| formula | space group | system | functional | remark | result | measured |
|---|---|---|---|---|---|---|
| PbCd3SeTe3 | Pmm2 | - | PET-OMat-S+D3(BJ) (machine-learned potential) | - | mean atomic volume 36.1 Å³/atom | - |
| ordered RaSrSi0.5Ge0.5 | P-4m2 | - | HSE06 | - | computed VBM–CBM gap 0.35 eV | - |
| UWN4 | P4/mmm | +1.5% (001) biaxial strain | HSE06 | - | computed VBM–CBM gap 0.00 eV | - |
| Sc2GeSe4 | P1 | ordered P1 structure with 50% unlike-atom pairs | PET-OMat-S (machine-learned potential) | - | mean atomic volume 24.7 Å³/atom | - |
| GeSi5 | P-3m1 | +2% uniaxial strain along [0001] | HSE06@PBE | - | computed VBM–CBM gap 0.84 eV | - |
| C28H10F8S4 | P2_1/c | - | optB88-vdW | doubtful | directionally averaged hole effective mass (harmonic mean) 2.138 mₑ | - |
| YAsTe | Pnma | - | r2SCAN | - | lattice parameter along the a axis 18.40 Å; lattice parameter b 4.052 Å; lattice parameter c 4.130 Å; D_calc 6.286 g cm⁻³; mean nearest-neighbor separation 2.897 Å; shortest Y–neighbor distance in the first coordination shell 3.017 Å | - |
| CoNi3Se4 | P-43m | -1% (110) biaxial strain | PBEsol | - | net spin moment 0.17 Bohr magnetons per atom | - |
| Zr3In2Ga | P4/mmm | uniaxial [100] strain of -2.25% | r2SCAN | - | mean atomic volume 20.6 Å³/atom | - |
| LaCu5 | F-43m | - | r2SCAN-L | - | D(E) averaged from about 0.2 eV below to about 0.2 eV above E_F 0.530 states/eV per atom | - |
| kiddcreekite (Cu6SnWS8) | - | - | MACE-MPA-0 (machine-learned potential) | - | longitudinal sound speed in the polycrystalline material 4.131 km/s; transverse elastic wave velocity in the polycrystal 2.081 km/s; Θ_D (elastic) 255.7 K | - |
| beta-diboron trioxide | Cmc2_1 | - | rSCAN | doubtful: it includes the strain energy of another functional's geometry | ΔH_f -2.55 eV atom⁻¹ | B2O3 (hexagonal, P3121): formation enthalpy = -1273.5 kJ/mol (298 K) |